Calculated properties

RuSi$_{4}$P$_{4}$ [P1, triclinic], P-site N, site 1a at 0.77 0.64 0.56 | HSE06 (remark: further charges may be stable) | transition level above valence band (0/-2) 1.98 eV | transition level below conduction band (0/-2) 0.26 eV
scheelite-type ZnCaF$_{4}$(0 0 1) surface, top layer 2 F, then CaZn, from the bulk band edges | r2SCAN | electron affinity 3.0 eV
BeZn$_{4}$S$_{5}$ [I$\bar{4}$m2, tetragonal], antisite S on the Zn sublattice, site 4e at 0 0 0.41, in the growth that favours it most | r2SCAN with HSE06 band edges | formation energy with Fermi level at valence band top (charge +2) 1.53 eV | formation energy with Fermi level at valence band top (charge +1) 1.73 eV | formation energy with Fermi level at valence band top (charge 0) 2.49 eV | formation energy with Fermi level at valence band top (charge -1) 4.35 eV | formation energy with Fermi level at valence band top (charge -2) 6.45 eV
Sn$_{3}$BaI$_{8}$ [R$\bar{3}$m, rhombohedral] | r2SCAN+rVV10 | layer ionisation energy 6.25 eV | layer electron affinity 3.76 eV | layer thickness between outermost nuclei 3.74 Å | layer strain when freed -0.3 % | layer spacing in the crystal 7.01 Å | shortest contact between layers 4.16 Å
Sn$_{3}$PtLa(1 3 1) surface [Cmmm, orthorhombic], top layer PtSn$_{3}$, then 2 La | r2SCAN | surface energy 0.7 J/m²
Er$_{3}$NdS$_{6}$ [P2$_{1}$/m, monoclinic], H interstitial | r2SCAN with HSE06 band edges (remark: 4f levels left out) | transition level above valence band (+1/-1) 1.42 eV | transition level below conduction band (+1/-1) 0.38 eV
Pb2ZrTiO6 [R3m], Ru on Ti's site | r2SCAN with HSE06 band edges | transition level above valence band (+4/+3) 0.33 eV | transition level below conduction band (+4/+3) 3.56 eV | transition level above valence band (+3/+2) 0.42 eV | transition level below conduction band (+3/+2) 3.47 eV | transition level above valence band (+2/+1) 0.44 eV | transition level below conduction band (+2/+1) 3.44 eV
α-quartz silicon(IV) oxide [P3$_{2}$21, trigonal], F–C defect pair (F$_{\mathrm{i}}$–C$_{\mathrm{Si}}$) | HSE06 (remark: some electrons of C_Si–F_i(-3) may be the host's own; C_Si–F_i(-3) may not be converged; C_Si–F_i can rearrange into a lower defect) | transition level above valence band (-2/-3) 7.53 eV | transition level below conduction band (-2/-3) 0.26 eV
Pt$_{11}$Zr$_{9}$(1 0 1) surface [I4/m, tetragonal], top layer ZrPt, then Zr | r2SCAN | work function 3.7 eV
Sr$_{3}$V$_{1.5}$Ti$_{0.5}$O$_{7}$ [I4/mmm, tetragonal], disordered solid solution | HSE06 | calculated band gap 2.3 eV
Ho$_{2}$Si$_{4}$CN$_{6}$ [P2$_{1}$/c, monoclinic], Si monovacancy, site 4e at 0.18 0.23 0.66 | r2SCAN with HSE06 band edges (remark: further charges may be stable; 4f levels left out) | transition level above valence band (+4/+2) 0.62 eV | transition level below conduction band (+4/+2) 3.80 eV | transition level above valence band (+2/-3) 2.34 eV | transition level below conduction band (+2/-3) 2.08 eV | transition level above valence band (-3/-4) 2.53 eV | transition level below conduction band (-3/-4) 1.90 eV
hexagonal AlPdY [P$\bar{6}$2m, hexagonal], neutral Pd monovacancy, site 2d at 1/3 2/3 0.5, Pd-rich | r2SCAN | defect formation energy 2.3 eV
W$_{2}$SeS$_{3}$ [Pm, monoclinic], S-site F, site 1b at -0.0 0.5 0.75 | r2SCAN+rVV10 with HSE06 band edges | zero phonon line (hole capture at charge 0) 0.80 eV | relaxation energy (hole capture at charge 0) 0.42 eV | mean phonon energy (hole capture at charge 0) 21 meV | lower bound on the Huang Rhys factor (hole capture at charge 0) 19.7 | classical barrier to nonradiative capture (hole capture at charge 0) 0.09 eV | emission peak if radiative (hole capture at charge 0) 0.38 eV
As$_{4}$Se$_{2}$S$_{3}$(0 1 0) surface [C2/c, monoclinic], top layer S, then Se$_{2}$S$_{2}$, from the bulk band edges | HSE06 | ionization potential 5.4 eV
tantalum tetratelluride (TaTe$_{4}$) [P4/mcc, tetragonal], (1 1 0) surface, top layer Te, then Te and Ta | r2SCAN+rVV10 | surface energy 0.3 J/m²
tungstyl chloride (WO$_{2}$Cl$_{2}$) [Pmc2$_{1}$, orthorhombic], Cl-site Se | r2SCAN+rVV10 with HSE06 band edges (remark: further charges may be stable) | transition level above valence band (+3/+2) 1.15 eV | transition level below conduction band (+3/+2) 2.05 eV | transition level above valence band (+2/+1) 1.29 eV | transition level below conduction band (+2/+1) 1.91 eV | transition level above valence band (+1/0) 2.09 eV | transition level below conduction band (+1/0) 1.11 eV
AgPdSrGe$_{2}$(0 0 1) surface [I$\bar{4}$m2, tetragonal], top layer a half-occupied layer of Sr, then Ge | r2SCAN | mean surface energy 1.08 J/m² | mean tensile surface stress averaged over directions 0.2 N/m
Ta$_{2}$Ge(1 1 2) surface [I4/mcm, tetragonal], top layer Ta, then Ta$_{2}$Ge$_{2}$ | r2SCAN | surface energy 2.0 J/m²
NpLi$_{4}$O$_{5}$(1 1 0) surface [I4/m, tetragonal], top layer Li, then O and Li, from the bulk band edges | HSE06 | ionization potential 6.7 eV
BaSi$_{2}$O$_{2}$N$_{2}$ [Pbcn, orthorhombic], O-site F | r2SCAN with HSE06 band edges (remark: further charges may be stable) | transition level above valence band (+1/-1) 4.35 eV | transition level below conduction band (+1/-1) 0.09 eV
HfZrO4 [Pc], Al on Zr's site next to Sr on Hf's site, an ordered alloy | PBE0 (remark: the host may rearrange around Al_Zr–Sr_Hf(0)) | binding energy (positive if they attract) (Al_Zr(0) + Sr_Hf(0) → Al_Zr–Sr_Hf(0)) 1.46 eV
Cd$_{5}$TeSe$_{4}$(10$\bar{1}$0) surface [P3m1, trigonal], top layer Cd$_{5}$Se$_{5}$, then Cd$_{5}$Te$_{2}$Se$_{3}$, from the bulk band edges | HSE06 | ionization potential 5.6 eV
MgCu2-type Al$_{2}$Sc(1 0 0) surface, top layer a half-occupied layer of Sc, then 2 Al | r2SCAN | tensile surface stress averaged over directions 1.3 N/m
Cu$_{2}$BiAgF$_{8}$(0 0 1) surface [I422, tetragonal], top layer a half-occupied layer of Cu, then 4 F | r2SCAN | tensile surface stress averaged over directions -1.3 N/m